Simulation summary

SbCl4F in I-4 by r2SCAN+rVV10 shifted to the HSE06 gap -> n∞ 1.77, optical dielectric constant 3.14, 589 nm refractive index 1.82, static electronic birefringence 0.108, birefringence at 589 nm 0.130, Abbe value 17
MgInGaSe4 in I-4 by r2SCAN+rVV10 shifted to the HSE06 gap -> n∞ 2.43, optical dielectric constant 5.90, 589 nm refractive index 2.61, static electronic birefringence 0.001, birefringence at 589 nm 0.011, direct-transition absorption onset at α = 1 × 10⁴ cm⁻¹ 2.70 eV
distorted perovskite CaHfS3 by r2SCAN shifted to the HSE06 gap -> n∞ 2.69, optical dielectric constant 7.22, 589 nm refractive index 3.00, static electronic birefringence 0.062, birefringence at 589 nm 0.099, direct-transition absorption onset at α = 1 × 10⁴ cm⁻¹ 2.49 eV
GdAgSe2 in I4_1md by r2SCAN+rVV10 shifted to the HSE06 gap -> n∞ 2.82, optical dielectric constant 7.95, 589 nm refractive index 3.17, static electronic birefringence 0.136, birefringence at 589 nm 0.224, direct-transition absorption onset at α = 1 × 10⁴ cm⁻¹ 1.86 eV
MgFe2I8 in C2/m by r2SCAN+U+rVV10 shifted to the HSE06 gap -> n∞ 2.24, optical dielectric constant 5.00, 589 nm refractive index 2.78, static electronic birefringence 0.182, birefringence at 589 nm 0.617, direct-transition absorption onset at α = 1 × 10⁴ cm⁻¹ 2.15 eV
Ag4Bi2O5 in Pnna by r2SCAN shifted to the HSE06 gap -> n∞ 2.45, optical dielectric constant 5.99, 589 nm refractive index 2.61, static electronic birefringence 0.057, birefringence at 589 nm 0.073, Abbe value 11
Cs2AgNbO4 in I-4 by r2SCAN shifted to the HSE06 gap -> n∞ 1.83, optical dielectric constant 3.36, 589 nm refractive index 1.87, static electronic birefringence 0.016, birefringence at 589 nm 0.018, Abbe value 36
TaSe2 in C2/m by r2SCAN+rVV10 shifted to the HSE06 gap -> n∞ 3.77, optical dielectric constant 14.2, 589 nm refractive index 4.11, static electronic birefringence 1.383, birefringence at 589 nm 1.831, direct-transition absorption onset at α = 1 × 10⁴ cm⁻¹ 0.83 eV